[rev-vdW-DF2] (101)-oriented alpha-cristobalite SiO2 with 4.9 Q3 Si-OH surface sites per nm², band of the O-H stretch of hydrogen-bonded OH bonded to Si (one mode per cell) at the reacting site after the step O-HfI3* + H2S → O-HfI2(SH)* + HI (earlier: HfI4 binds at O-H and loses I as HI), 1.6 nm² cell (remark: such values missed their lab check in r2SCAN+rVV10; the product may have lower forms): harmonic vibrational frequency = 3277 cm^-1